Q: What does DFT-PBE give for ordered WS1.25Se0.75 [#8] (Cm order with 25% unlike pairs)?
A: The computed electronic band gap is 0.8 eV.

Task: estimate the optB88-vdW result for Co7Ge2Si2 [#156].
Answer: computed electronic band gap 0.0 eV